At the r2SCAN's bands fitted to HSE06's (with spin-orbit coupling) level, orthorhombic magnesium silicon nitride shows an E_CBM − E_VBM of the bands used (HSE06+SOC) of 5.53 eV.
According to r2SCAN, Fe₂Ir [Cmcm, #63] (spin-restricted) has a volume of 11.5 Å³ per atom.
According to PBEsol, platinum [Fm3̄m, #225] has a density of 21.54 g cm⁻³, an energy above the convex hull of competing phases of 0 meV per atom and a DOS(E_F) of 1.94 per eV per atom. Experiment gives it a density of 21.5 g/cm³ (fc cubic, 293 K).
At the r2SCAN level, Al₅Cu [Cmcm, #63] shows a magnetic moment per atom of 0.00 μ_B/atom.
At the DD-r2SCANH with spin-orbit coupling level, Ge₃Mg₂O₈ [P4₃32, #212] shows a calculated band gap of 7.10 eV.
At the r2SCAN+rVV10 level, the (130) surface of CsDyZnTe3 [Cmcm] shows a specific surface energy of 0.36 J m⁻².
According to Boltzmann equation in r2SCAN+rVV10, Cd₄MgTe₅ [I4̄m2, #119] has a relative coherence contribution to the lattice thermal conductivity at 300 K (BTE, r2SCAN) of 2.66 %, a r2SCAN+rVV10 anisotropy ratio (max/min) of the lattice thermal conductivity at 300 K of 1.25, a lowest directional κ_L at 300 K (r2SCAN+vdW) of 3.02 W m-1 K-1, an average frequency-normalised phonon broadening at 300 K from r2SCAN including dispersion interactions of 2.2 % and a mean κ_lat at T = 300 K obtained by solving the phonon Boltzmann equation with r2SCAN force constants of 3.52 W m-1 K-1.
At the DD-r2SCANH with spin-orbit coupling level, STeZn₂ [I4̄2d, #122] shows a calculated band gap of 2.81 eV. In the lab, ZnS0.5Te0.5 (alloy) shows a band gap of 2.36 eV.
At the AMSET without the carriers' screening of phonons (r2SCAN's bands fitted to HSE06's, with spin-orbit coupling) level, chalcopyrite AgInS2 [I-42d] (temperature: 600, bands: hse06, carriers: electrons, doping: 19) shows an AMSET-predicted Seebeck coefficient α at 600 K for 10¹⁹ cm⁻³ electron doping of -175 μV K⁻¹, an n-type PF_max at 600 K calculated with AMSET of 4.4 μW/(cm K²), a peak n-type thermoelectric power factor S²σ at 600 K along the most favorable axis, from AMSET of 4.4 μW/(cm K²), an AMSET peak σS² along the most favourable axis divided by σS² along the least favourable axis at equal n-type doping and 600 K of 1.0 and a peak n-type ZT at 600 K with an assumed lattice thermal conductivity of 0.22.
According to r2SCAN, CEu₂Ni₂Si [Immm, #71] has a magnetic moment per atom of 0.00 μ_B/atom.
According to r2SCAN, PdSb₄Tb₂ [P4̄m2, #115] has a r2SCAN resistivity of a square wire of width 8 nm at 300 K of 41.2 μΩ-cm.
At the r2SCAN level, InMg₂O₆Sb [R3, #146] (temperature: 300, grain: 20) shows a κ_ph ∥ c (300 K, BTE, r2SCAN) of 10.53 W m-1 K-1.
At the r2SCAN level, C15 Co₂Zr shows a magnetic moment per atom of 0.67 μ_B/atom.
According to PBEsol, the AlB2-type magnesium diboride(112̄2) surface has a vacuum work function of 3.88 eV.
At the r2SCAN level, the AgBaIn₂Sn(112) surface [I4mm, #107] shows a specific surface energy of 0.58 J m⁻².
According to r2SCAN+rVV10, SSe₃Sn₄ [Pmn2₁, #31] has a density of 5.71 g cm⁻³, an energy above the convex hull of competing phases of 54 meV per atom and a cohesive energy per atom of 3.54 eV per atom.
At the r2SCAN level, Gd₂O₉W₂ [P2₁/c, #14] shows a volume of 12.4 Å³ per atom.
According to Boltzmann equation in r2SCAN, thorium(IV) nitride [R3̄m, #166] has a relative coherence contribution to the lattice thermal conductivity at 300 K (BTE, r2SCAN) of 6.00 %, a ratio of maximum to minimum directional lattice thermal conductivity at 300 K from the Boltzmann transport equation with the r2SCAN functional of 1.30, a lowest principal lattice thermal conductivity at 300 K from the phonon Boltzmann equation with r2SCAN force constants of 4.57 W m-1 K-1, a mean phonon Γ/ω (r2SCAN, 300 K) of 3.3 % and an avg. lattice thermal conductivity (LTC) at 300 K with the r2SCAN meta-GGA of 5.49 W m-1 K-1.
At the r2SCAN level, the CoN₂Zr₄(023) surface [Cmcm, #63] shows a vacuum work function of 3.62 eV.
At the r2SCAN level, BCu₂InSe₄ [I4̄2m, #121] shows a formation enthalpy of -0.35 eV per atom.
According to r2SCAN, Ga₂IrSi₂ [C2/m, #12] has a bulk modulus K of 137 GPa.
At the r2SCAN level, CaZnBi2 [P4/nmm] shows an intermediate-to-maximum principal plasma frequency ratio of 1, a solar absorptance of a flat surface of 45 %, a visible light transmission (VLT) at 200 nm film thickness of 0.00 %, a negative of the ratio of the real to the imaginary part of the permittivity at 555 nm of 0.00, a reflectivity R(λ = 555 nm) of 50 % and a variation of reflectance R with polarisation at 555 nm of 5 points.
According to HSE06, Ba₅Ga₆O₁₄ [Cmc2₁, #36] has a calculated E_g^dir of 4.64 eV.
At the HSE06 level, magnesium hafnate [R3c, #161] shows a volume of 11.4 Å³ per atom.